Simulation summary

According to DFT-r2SCAN, Y2NiGe4 (Amm2, No. 38) has a shear modulus G of 54.8 GPa, a Young modulus of 137 GPa, a Poisson's ratio of 0.25, a crystal density of 6.49 g cm⁻³, a bulk modulus of 90.3 GPa and a universal anisotropy index A^U of 0.24.

At the DFT-r2SCAN level, Sr2Rh2Cu3 (C2/m, No. 12) shows a shear modulus G of 28.1 GPa, a Young modulus of 75.0 GPa, a Poisson's ratio of 0.33, a crystal density of 6.83 g cm⁻³, a bulk modulus of 72.9 GPa and a universal anisotropy index A^U of 3.1.

According to r²SCAN+rVV10, NbS2BrCl (P-1, No. 2) has a shear modulus G of 15.8 GPa, a Young modulus of 40.1 GPa, a Poisson's ratio of 0.27, a crystal density of 3.91 g cm⁻³, a bulk modulus of 23.5 GPa and a universal anisotropy index A^U of 6.4.

According to r²SCAN+U, KFeCr2O8 (C2/m, No. 12) has a shear modulus G of 19.8 GPa, a Young modulus of 49.2 GPa, a Poisson's ratio of 0.24, a crystal density of 2.99 g cm⁻³, a bulk modulus of 25.0 GPa and a universal anisotropy index A^U of 1.8.

At the DFT-r2SCAN level, Ca5Ga2Sb (I4/mcm, No. 140) shows a shear modulus G of 24.3 GPa, a Young modulus of 59.2 GPa, a Poisson's ratio of 0.22, a crystal density of 3.27 g cm⁻³, a bulk modulus of 34.7 GPa and a universal anisotropy index A^U of 0.55.

At the r²SCAN+U level, CuMg14MnO16 (Pmmm, No. 47) shows a shear modulus G of 113 GPa, a Young modulus of 278 GPa, a Poisson's ratio of 0.23, a crystal density of 3.95 g cm⁻³, a bulk modulus of 169 GPa and a universal anisotropy index A^U of 0.42.

According to DFT-r2SCAN, Mo5As4 (I4/m, No. 87) has a shear modulus G of 90.5 GPa, a Young modulus of 229 GPa, a Poisson's ratio of 0.26, a crystal density of 8.49 g cm⁻³, a bulk modulus of 161 GPa and a universal anisotropy index A^U of 0.57.

According to DFT-r2SCAN, Ti5Si3B (P63/mcm, No. 193) has a shear modulus G of 121 GPa, a Young modulus of 291 GPa, a Poisson's ratio of 0.20, a crystal density of 4.43 g cm⁻³, a bulk modulus of 160 GPa and a universal anisotropy index A^U of 0.02.

According to DFT-r2SCAN, ScTaFe2 (Fm-3m, No. 225) has a shear modulus G of 82.3 GPa, a Young modulus of 200 GPa, a Poisson's ratio of 0.21, a crystal density of 9.71 g cm⁻³, a bulk modulus of 116 GPa and a universal anisotropy index A^U of 0.26.

At the DFT-r2SCAN level, SrRhCu2 (R-3m, No. 166) shows a shear modulus G of 28.8 GPa, a Young modulus of 76.6 GPa, a Poisson's ratio of 0.33, a crystal density of 6.59 g cm⁻³, a bulk modulus of 69.2 GPa and a universal anisotropy index A^U of 4.9.

According to r²SCAN+rVV10, Tm5Sb3 (P63/mcm, No. 193) has a shear modulus G of 43.0 GPa, a Young modulus of 109 GPa, a Poisson's ratio of 0.27, a crystal density of 9.79 g cm⁻³, a bulk modulus of 77.5 GPa and a universal anisotropy index A^U of 0.14.

At the DFT-r2SCAN level, Lu5Ga3O (I4/mcm) shows a shear modulus G of 60.5 GPa, a Young modulus of 144 GPa, a Poisson's ratio of 0.19, a crystal density of 9.55 g cm⁻³, a bulk modulus of 78.2 GPa and a universal anisotropy index A^U of 0.18.